Computed values

formula; space group; theory; result
ZnY₂; Pnma, No. 62; r2SCAN meta-GGA; "electric field gradient (EFG) V_zz at zinc nuclei -2.44 ×10²¹ V/m²; asymmetry parameter η of the Zn EFG tensor 0.90; Zn NQCC (absolute value) 7.21 MHz; highest nuclear quadrupole resonance frequency of zinc 1.94 MHz"
Nb₂Cu₃O₈; P-1, No. 2; r2SCAN+U; ΔE_f -1.92 eV atom⁻¹
K2CoP4O12; Cc; HSE06 hybrid DFT; maximum absolute site-projected moment within Co spheres 2.65 Bohr magnetons
C₁₂H₁₅N₃S₂; Cc, No. 9; r2SCAN+rVV10; "average Bader volume of C 8.9 Å3; average Bader volume of H 6.9 Å3; average Bader volume of N 14.4 Å3; average Bader volume of S 24.8 Å3"
MnDyB₄; Pbam, No. 55; r2SCAN meta-GGA; ΔE_f -0.68 eV atom⁻¹
C5H5AgClN5O4; P-1; r2SCAN+rVV10; "density of states effective mass for electrons 9.3 m₀; conduction band effective density of states N_c at 300 K 7.2e+20 cm^-3; E_CB2 − E_CB1 0.00 eV; hole effective mass m_h* 11 m₀; m_dh* 8.9 m₀; N_v at 300 K 6.7e+20 cm^-3"
wurtzite HgSe; -; r2SCAN+rVV10; "imaginary dielectric function ε_2 (interband only) at 0.5 eV 4.4; imaginary dielectric function ε_2 (interband only) at 0.75 eV 4.0; imaginary dielectric function ε_2 (interband only) at 1 eV 3.8; imaginary dielectric function ε_2 (interband only) at 1.25 eV 3.6; imaginary dielectric function ε_2 (interband only) at 1.5 eV 3.6; imaginary dielectric function ε_2 (interband only) at 2 eV 4.3"
NiLiF₄; C2/m, No. 12; r2SCAN+U; calculated direct gap E_g^dir 1.66 eV
ZnMnSn2O6; R3; r2SCAN+U; bulk modulus B_0 162 GPa
AuMnBr₆; C2/m, No. 12; HSE06 hybrid DFT; "calculated direct gap E_g^dir 1.41 eV; calculated band gap in the presence of spin-orbit coupling 1.20 eV"
C22H28N2O2S2; C2; r2SCAN+rVV10; "hull distance 185 meV/atom; cohesive energy 4.68 eV atom⁻¹; D_calc 1.36 g/cm3"
NaBa3IrO6; R-3c; r2SCAN meta-GGA; "linear pressure coefficient of E_g -7.0 meV/GPa; calculated change in band gap per unit volumetric strain 0.65 eV; calculated change in the smallest direct energy gap per unit volumetric strain 0.75 eV; logarithmic derivative of the magnetic moment with respect to volume 0.12; hydrostatic bulk modulus 93.3 GPa"
Pd₃RhSb₂; C2/m, No. 12; r2SCAN meta-GGA; "nearest-neighbour bond length d(Pd–Sb) 2.65 Å; nearest-neighbour bond length d(Rh–Sb) 2.68 Å"
GaRhNb₁₄; Cmmm, No. 65; r2SCAN meta-GGA; "Nb 4d PDOS at E_F (states/eV/Nb atom) 0.79; Rh 4d PDOS at E_F (states/eV/Rh atom) 0.52; Ga 4s PDOS at E_F (states/eV/Ga atom) 0.058; Ga 4p PDOS at E_F (states/eV/Ga atom) 0.37"
HgCsF₂; P2₁/c, No. 14; r2SCAN meta-GGA; "hull distance 36 meV/atom; cohesive energy 2.80 eV atom⁻¹; D_calc 6.26 g/cm3; formation enthalpy with spin-orbit coupling -2.070 eV atom⁻¹"
TaRh5Al4; P4/mmm; r2SCAN meta-GGA; "Ta 5d PDOS at E_F (states/eV/Ta atom) 0.80; Rh 4d PDOS at E_F (states/eV/Rh atom) 0.25; Al 3p PDOS at E_F (states/eV/Al atom) 0.084"
C₁₈H₇F₅; C2/c, No. 15; r2SCAN+rVV10; "conduction-band effective mass at 4° from the a axis 5.9 m₀; electron effective mass at 4° from c* 16 m₀"
Al₂GaRu₃; Cmmm, No. 65; r2SCAN meta-GGA; "elastic constant C11 388 GPa; elastic constant C12 119 GPa; elastic constant C13 165 GPa; elastic constant C22 389 GPa; elastic constant C23 165 GPa; elastic constant C33 343 GPa"
NiScS2; P3m1; r2SCAN meta-GGA; density of states at the Fermi level 0.54 per eV per atom
ZnAu₃Ba₃; C2/m, No. 12; r2SCAN meta-GGA; density of states at the Fermi level 0.66 per eV per atom
CaSr₂N; Immm, No. 71; r2SCAN+rVV10; "shear modulus 16.7 GPa; elastic modulus 41.0 GPa; Poisson's ratio 0.23; D_calc 2.95 g/cm3; hydrostatic bulk modulus 23.3 GPa; universal anisotropy index A^U 2.7"
K₅H₃F₂; C2/m, No. 12; r2SCAN meta-GGA; m_e* 1.00 m₀
BeK₂Po₂; Ibam, No. 72; r2SCAN+rVV10 shifted to the HSE06 gap; "static refractive index n(0) 2.34; ε_∞ 5.49; refractive index at a wavelength of 589 nm 2.57; birefringence Δn at long wavelengths 0.135; optical birefringence at 589 nm 0.165; direct absorption onset at α = 1 μm⁻¹ 2.52 eV"
In₅Au₂Mg₄; P2/m, No. 10; r2SCAN meta-GGA; "unscreened Drude ħω_p 6.47 eV; smallest principal Drude plasma energy ħω_p 5.85 eV; lowest-energy plasmon 10.95 eV; plasmonic figure of merit −ε′/ε″ at 633 nm 1.7; solar absorptance α_s (opaque) 16 %; visible transmittance T_vis at a film thickness of 10 nm 18 %"